Calculated properties

Calculations on an Al atom (bonded to 1 O at 1.85 Å and 6 Ti at 2.73 to 2.85 Å; bonded to the added O; 0.3 Å into the electrode from the electrode's outer plane) at interstitial O (1.2 Å outside the electrode's outer plane) in a stack of non-crystalline HfO2 confined between the (001) faces of two Ti3AlC electrodes with LAK ΔSCF on r2SCAN geometries (remark: atoms' shifts narrowly missed their lab check; one small model of the interface; includes a wider rearrangement of the stack; the stack's own moments are left out) yield a Fermi-level-referenced Al 2p binding energy (calibrated with one measured line) of 72.22 eV. With LAK ΔSCF on r2SCAN geometries, we obtain for an Al atom (bonded to 5 O at 1.75 to 1.99 Å; bonded to the added O; 3.8 Å into the amorphous Al2O3 from the electrode's outer plane) at interstitial O (2.0 Å into the amorphous Al2O3 from the electrode's outer plane) in a stack of amorphous Al2O3 film with TaN(001) top and bottom electrodes and 4.8 × 10¹⁴ cm⁻² of extra oxygen (remark: atoms' shifts narrowly missed their lab check; one small model of the interface; the stack has a lower, rebuilt form; includes a wider rearrangement of the stack; atoms move off their sites; the oxide's binding energies are probably too high) a Fermi-level-referenced Al 2p binding energy (calibrated with one measured line) of 74.72 eV. With HSE06 ΔSCF, we obtain for an added Al atom (bonded to 4 O at 1.75 to 1.82 Å; 3.3 Å into the amorphous In2O3 from the interface) at Al on In's site with added H (charge +3; 4.1 Å into the amorphous In2O3 from the interface) in a stack of amorphous HfO2/amorphous In2O3 heterostructure (remark: atoms' shifts narrowly missed their lab check; one small model of the interface; includes a wider rearrangement of the stack) an Al 2p core-level binding energy referenced to the a-In2O3 VBM (calibrated against one experimental line) of 71.29 eV.